{"compound": "ZnRh5Sc2B2", "space_group": "P4/mbm, no. 127", "system": "nitrogen on the boron site, 1 in 8", "method": "DFT (r2SCAN)", "unit-cell edge length a [angstrom]": 9.226, "cell length c [angstrom]": 3.069, "mean distance between the dopant and its 6 nearest neighbours [angstrom]": 2.190, "ΔV/V (per-atom volumes) [%]": -0.066}
{"compound": "AlB2-type TiB2", "system": "ruthenium on the titanium site, 1 in 8", "method": "r²SCAN+SOC", "substitutional energy [eV]": 3.72}
{"compound": "FeHf4Si", "space_group": "P4/mcc, no. 124", "system": "(101) slab, 4.1 Å film", "method": "r²SCAN+rVV10", "surface energy [J m⁻²]": 2.27}
{"compound": "SnAu4Mg3", "space_group": "Im-3m, no. 229", "system": "gallium on the tin site, 1 in 4", "method": "hybrid DFT (HSE06)", "substitutional energy [eV]": -0.49}
{"compound": "Al3Mn", "space_group": "P4_2/mnm, no. 136", "system": "(100) slab, 9.3 Å film", "method": "DFT (r2SCAN)", "remark": "doubtful", "surface energy [J m⁻²]": 1.62}
{"compound": "Rb2SiS3", "space_group": "C2/m, no. 12", "system": "boron on the silicon site, 1 in 6", "method": "DFT (LDA)", "net magnetic moment of the simulation cell (spin only) [μB]": 1, "maximum local spin moment [μB]": 0.496}
{"compound": "Ta3Pd2", "space_group": "I4/mmm", "system": "neutral Pd vacancy, 25-atom cell, Pd-rich", "method": "PET-OMat-S (machine-learned potential)", "formation energy E_f [eV]": 2.16}
{"compound": "MgInF5", "space_group": "C2/c", "system": "Tl substituting for In, 1 in 4", "method": "DFT (r2SCAN)", "calculated largest gap near E_F [eV]": 4.562, "calculated energy of the lowest unoccupied state relative to the highest occupied state [eV]": 4.562}